Simulation summary

[HSE06-D3(BJ)//r²SCAN+rVV10] clean (10-10) surface of AlN, neutral Zn atom on Al's site, 1.23 nm² cell (remark: r2SCAN+rVV10 missed its lab check; a carrier lies partly on the slab's underside; its electronic state is in doubt): ΔE_seg from layer 6 to layer 3, negative when the atom prefers layer 3 = -0.35 eV